First-principles data

With CCSD(T)//ωB97X-D3(BJ), we obtain for gas-phase ligand exchange between MoH(O)2Cl and BH3 to form MoH2(O)2 and BH2Cl (remark: not checked against measurements) a ΔH_rxn at 298 K of 56.7 kJ mol⁻¹.
With CCSD(T)//ωB97X-D3(BJ), we obtain for the protonolysis reaction Rh(CH2CHCH2)(CO)2 + CH3C(O)OH → Rh(CH3C(O)O)(CO)2 + CH3CHCH2 in the gas phase (remark: the same calculation in ωB97M-V missed its lab check on transition metals' reaction enthalpies) a ΔH_rxn at 298 K of -9.5 kJ mol⁻¹.
With ωB97M-V//ωB97X-D3(BJ), we obtain for the gas-phase ligand exchange Ni(acac)2 + SiH(CH3)3 → NiH(acac) + Si(CH3)3(OC(CH3)(CHC(CH3)(O))) (acac: acetylacetonate) (remark: not checked against measurements; a ground state's spin is unsure) a ΔH_rxn at 298 K of 114.5 kJ mol⁻¹, a molar Gibbs energy change on reaction at 100 °C and a pressure of 1 bar of 103.6 kJ mol⁻¹, a molar Gibbs energy change on reaction at 200 °C and a pressure of 1 bar of 100.7 kJ mol⁻¹, a molar Gibbs energy change on reaction at 300 °C and a pressure of 1 bar of 97.7 kJ mol⁻¹ and a molar Gibbs energy change on reaction at 400 °C and a pressure of 1 bar of 94.6 kJ mol⁻¹.
With ωB97M-V//ωB97X-D3(BJ), we obtain for the gas-phase abstraction pathway from NbCl5 + GeH3 to NbCl4 + GeH3Cl (remark: this method missed its lab check on transition metals' reaction enthalpies) a ΔH_rxn at 298 K of -144.3 kJ mol⁻¹, a molar Gibbs energy change on reaction at 100 °C and a pressure of 1 bar of -151.4 kJ mol⁻¹, a molar Gibbs energy change on reaction at 200 °C and a pressure of 1 bar of -152.9 kJ mol⁻¹, a molar Gibbs energy change on reaction at 300 °C and a pressure of 1 bar of -154.3 kJ mol⁻¹ and a molar Gibbs energy change on reaction at 400 °C and a pressure of 1 bar of -155.6 kJ mol⁻¹.
Calculations on the gas-phase oxidative addition of Si2H6 to Ir(Me-amd)(CO)2, giving Ir(Me-amd)(SiH3)2(CO)2 (Me-amd: N,N'-dimethylacetamidinate) with ωB97M-V//ωB97X-D3(BJ) (remark: this method missed its lab check on transition metals' reaction enthalpies) yield a ΔH_rxn at 298 K of -112.7 kJ mol⁻¹, a molar Gibbs energy change on reaction at 100 °C and a pressure of 1 bar of -48.5 kJ mol⁻¹, a molar Gibbs energy change on reaction at 200 °C and a pressure of 1 bar of -31.1 kJ mol⁻¹, a molar Gibbs energy change on reaction at 300 °C and a pressure of 1 bar of -13.9 kJ mol⁻¹ and a molar Gibbs energy change on reaction at 400 °C and a pressure of 1 bar of 3.2 kJ mol⁻¹.
With ωB97M-V//ωB97X-D3(BJ), we obtain for the gas-phase protolysis Ru(acac)2(CO)2 + H2O2 → Ru(acac)(OOH)(CO)2 + Hacac (Hacac: acetylacetone (enol), acac: acetylacetonate) (remark: this method missed its lab check on transition metals' reaction enthalpies) a ΔH_rxn at 298 K of 89.3 kJ mol⁻¹, a molar Gibbs energy change on reaction at 100 °C and a pressure of 1 bar of 78.3 kJ mol⁻¹, a molar Gibbs energy change on reaction at 200 °C and a pressure of 1 bar of 74.6 kJ mol⁻¹, a molar Gibbs energy change on reaction at 300 °C and a pressure of 1 bar of 70.9 kJ mol⁻¹ and a molar Gibbs energy change on reaction at 400 °C and a pressure of 1 bar of 67.0 kJ mol⁻¹.
Calculations on the protonolysis reaction Ta(CH3)2Cl2F(g) + HF(g) → Ta(CH3)Cl2F2(g) + CH4(g) with PW6B95-D3(BJ)//ωB97X-D3(BJ) (remark: the same calculation in ωB97M-V missed its lab check on transition metals' reaction enthalpies) yield a ΔH_rxn at 298 K of -179.3 kJ mol⁻¹.
With PW6B95-D3(BJ)//ωB97X-D3(BJ), we obtain for the gas-phase oxidative addition Rh(C2H4)2(acac) + GeH4 → RhH(C2H4)2(GeH3)(acac) (acac: acetylacetonate) (remark: the same calculation in ωB97M-V missed its lab check on transition metals' reaction enthalpies; a species has a lower, rearranged form) a ΔH_rxn at 298 K of 8.6 kJ mol⁻¹.
With CCSD(T)//ωB97X-D3(BJ), we obtain for the protonolysis reaction MoCl4(g) + H2O2(g) → Mo(OOH)Cl3(g) + HCl(g) (remark: the same calculation in ωB97M-V missed its lab check on transition metals' reaction enthalpies) a ΔH_rxn at 298 K of -8.9 kJ mol⁻¹.
With CCSD(T)//ωB97X-D3(BJ), we obtain for the gas-phase abstraction pathway from RuF5 + CH3 to RuF4 + CH3F (remark: the same calculation in ωB97M-V missed its lab check on transition metals' reaction enthalpies) a ΔH_rxn at 298 K of -224.0 kJ mol⁻¹.
With r2SCAN-D4//ωB97X-D3(BJ), we obtain for the gas-phase ligand exchange MoHCp(CO)3 + SiH3N(CH3)2 → Mo(N(CH3)2)Cp(CO)3 + SiH4 (remark: not checked against measurements) a ΔH_rxn at 298 K of 109.7 kJ mol⁻¹.
With r2SCAN-D4//ωB97X-D3(BJ), we obtain for the gas-phase reaction Cu(iPr-amd) + TiCl4 → CuCl + Ti(iPr-amd)Cl3 (iPr-amd: N,N'-diisopropylacetamidinate) (remark: not checked against measurements) a ΔH_rxn at 298 K of -56.9 kJ mol⁻¹.